Calculated properties

compound, space group, method, calculated band gap [eV]
Ag₂CdSiTe₃Se, P1, DFT-HSE06, 1.54